Ca2Mn4N2AsP (Amm2, #38) by HSE06 (remark: not the ground state) → magnetization M 1.1 Bohr magnetons per atom
Mg3Hf3NiPd5 (Cmm2, #35), at 16 gigapascals by TPSS → DOS within ~0.4 eV of EF 0.651 states/eV per atom
Ba2ScAuO4 (P4/mmm) by LDA → lowest ω_opt(Γ) (< 0 if imaginary) 71.16 1/cm, mean electronic dielectric constant ε∞ 5.037, n∞ (orientational average) 2.244, ne − no 0.159
MoTiCN (R3m, #160), at 7.5 gigapascals by PBEsol → DOS within ~0.2 eV of EF 0.382 states/eV per atom, mean carrier speed at the Fermi energy 5.445 10⁵ m/s
TaMnIr2 (I-4m2, #119) by rMS-RPBEl (remark: not the ground state) → DOS within ~0.2 eV of EF 0.770 states/eV per atom, mean carrier speed at the Fermi energy 2.753 10⁵ m/s, electron spin polarization in an energy window around EF 32.81 %, largest on-site spin moment 2.925 μB
ordered Ba0.75Ca0.25Te (Cmmm, #65), +1% equibiaxial strain in (001) by PET-MAD-S 1.6+D3(BJ) (machine-learned potential) → total energy per atom referenced to zero strain 1.667 meV/atom, average in-plane stress (σxx + σyy)/2 (tensile > 0) 0.638 GPa
Sn4Ge2Si3C3 (Cm, #8) by r2SCAN → mean nearest-neighbour distance of Ge 2.061 Å, mean nearest-neighbour distance of Sn 2.283 Å
γ-MoC (P-6m2), +3% biaxial strain in the (10-10) plane by v2-sregTM → calculated band-gap energy 0.0 eV [experimental value: unstrained MoC (phase not stated): band gap = 0 eV (a metal, no gap)]
Ga3AlSb2As2 (Pm, #6) by PET-OMat-S (machine-learned potential) → bulk modulus 52 GPa
Rb2SCl6 (Fm-3m, #225) by B1WC → calculated band-gap energy 3.0 eV
Rb2OsO2F4 (C2/m, #12), +1.5% [010]/[100] shear strain by r2SCAN → ε(0) 7
In2PbCl2Br2 (C2/m) by LDA → calculated Eg (direct) 1.774 eV